First-principles data

electron-impact dissociative attachment of ZrFCl$_3$ gas forming ZrFCl$_2$ and Cl⁻ | ωB97M-V//ωB97X-D3(BJ) (remark: not checked against measurements) | 0 K thermochemical threshold energy 1.33 eV
dissociative electron ionisation of an isolated ZrCl$_2$(NH$_2$) molecule into ZrCl$_2$⁺, neutral NH$_2$ and 2 outgoing electrons | CCSD(T)//ωB97X-D3(BJ) (remark: not checked against measurements) | 0 K thermochemical threshold energy 11.86 eV
gas-phase dissociative electron attachment e⁻ + Ga(MeCp) → Ga + MeCp⁻ | r2SCAN-D4//ωB97X-D3(BJ) (remark: not checked against measurements) | 0 K thermochemical threshold energy 1.96 eV
electron-attachment-induced fragmentation of vapor-phase RuBr$_2$ into RuBr⁻ and neutral Br | r2SCAN-D4//ωB97X-D3(BJ) (remark: not checked against measurements) | 0 K thermochemical threshold energy 2.09 eV
electron-attachment-induced fragmentation of vapor-phase Al(CF$_3$)Cl into Al(CF$_3$)⁻ and neutral Cl | r2SCAN-D4//ωB97X-D3(BJ) (remark: not checked against measurements) | 0 K thermochemical threshold energy 2.89 eV
formation of the Zn(NH$_2$)⁺/Cl⁻ ion pair in electron collisions with free ZnCl(NH$_2$) molecules | CCSD(T)//ωB97X-D3(BJ) (remark: not checked against measurements) | 0 K thermochemical threshold energy 9.08 eV
gas-phase dissociative electron attachment e⁻ + 2-C5F8 → CF3CFCCCF3⁻ + F, parent molecule: octafluoro-2-pentyne | B2GP-PLYP-D3(BJ)//ωB97X-D3(BJ) (remark: not checked against measurements) | 0 K thermochemical threshold energy 1.56 eV
the gas-phase ion-pair formation e⁻ + SiF2ClI → SiF2Cl⁺ + I⁻ + e⁻ | PBE0-D3(BJ)//ωB97X-D3(BJ) (remark: not checked against measurements) | 0 K thermochemical threshold energy 8.96 eV
electron-attachment-induced fragmentation of vapor-phase SBr$_2$ into SBr⁻ and neutral Br | CCSD(T)//ωB97X-D3(BJ) (remark: not checked against measurements) | 0 K thermochemical threshold energy -0.52 eV
gas-phase DI channel e⁻ + GeH$_2$F$_2$ → 2e⁻ + GeHF$_2$⁺ + H | B2GP-PLYP-D3(BJ)//ωB97X-D3(BJ) (remark: not checked against measurements) | 0 K thermochemical threshold energy 12.44 eV
electron-induced dipolar dissociation of gaseous Co(CO)$_3$(NO) into Co(CO)$_3$⁺ and NO⁻ | ωB97M-V//ωB97X-D3(BJ) (remark: not checked against measurements; far from the other functionals; spin-contaminated) | 0 K thermochemical threshold energy 8.33 eV
the gas-phase dissociative ionization e⁻ + AlCl(OH) → Al(OH)⁺ + Cl + 2 e⁻ | B2GP-PLYP-D3(BJ)//ωB97X-D3(BJ) (remark: not checked against measurements) | 0 K thermochemical threshold energy 11.85 eV
gas-phase electron-impact dissociative ionization PbF + e⁻ → F⁺ + Pb + 2e⁻ | ωB97M-V//ωB97X-D3(BJ) (remark: not checked against measurements; an atom's spin-orbit lowering may be too small) | 0 K thermochemical threshold energy 21.56 eV
Mo(C$_6$H$_6$)⁻ + C$_6$H$_6$ channel of dissociative attachment to Mo(C$_6$H$_6$)$_2$ in the gas phase | ωB97M-V//ωB97X-D3(BJ) (remark: not checked against measurements) | 0 K thermochemical threshold energy 2.98 eV
gas-phase ion-pair formation e⁻ + Nb(NtBu)(NEt2) → Nb(NtBu)⁻ + NEt2⁺ (rearranged) + e⁻ | r2SCAN-D4//ωB97X-D3(BJ) (remark: not checked against measurements; a ground state's spin is unsure) | 0 K thermochemical threshold energy 7.73 eV
the gas-phase dissociative ionization e⁻ + Ir(O2CH) → Ir⁺ + O2CH + 2 e⁻ | PBE0-D3(BJ)//ωB97X-D3(BJ) (remark: not checked against measurements; a ground state's spin is unsure) | 0 K thermochemical threshold energy 11.85 eV
gas-phase ion-pair formation e⁻ + Mo(CO)4(SMe2) → Mo(CO)3(SMe2)⁻ + CO⁺ + e⁻ | PBE0-D3(BJ)//ωB97X-D3(BJ) (remark: not checked against measurements) | 0 K thermochemical threshold energy 14.69 eV
formation of the WSCl$_2$⁺/Cl⁻ ion pair in electron collisions with free WSCl$_3$ molecules | PBE0-D3(BJ)//ωB97X-D3(BJ) (remark: not checked against measurements) | 0 K thermochemical threshold energy 8.60 eV
gas-phase DI channel e⁻ + ZrOI$_2$ → 2e⁻ + ZrOI⁺ + I | B2GP-PLYP-D3(BJ)//ωB97X-D3(BJ) (remark: not checked against measurements; includes a large, rough spin-orbit shift) | 0 K thermochemical threshold energy 10.76 eV
electron-impact cracking of IrOCl₄ gas to IrCl₄⁺ + O + 2e⁻ | ωB97M-V//ωB97X-D3(BJ) (remark: not checked against measurements) | 0 K thermochemical threshold energy 12.29 eV
gas-phase electron-impact dissociative ionization S(O)H + e⁻ → H⁺ + SO + 2e⁻ | PBE0-D3(BJ)//ωB97X-D3(BJ) (remark: not checked against measurements) | 0 K thermochemical threshold energy 16.08 eV
dissociative ionization of gaseous AlCl(NH$_3$) by electron impact to give AlCl + NH$_3$⁺ + 2 e⁻ | ωB97M-V//ωB97X-D3(BJ) (remark: not checked against measurements) | 0 K thermochemical threshold energy 10.54 eV
process e⁻ + SnH$_2$(NH$_3$) → SnH(NH$_3$)⁻ + H (DEA, gas phase, product anion as loosely associated fragments) | B2GP-PLYP-D3(BJ)//ωB97X-D3(BJ) (remark: not checked against measurements) | 0 K thermochemical threshold energy 2.02 eV
electron-impact dissociative attachment of RhOI$_2$ gas forming RhI$_2$ and O⁻ | CCSD(T)//ωB97X-D3(BJ) (remark: not checked against measurements; some of this molecule's thresholds have a large triples correction; a ground state's spin is unsure) | 0 K thermochemical threshold energy 2.51 eV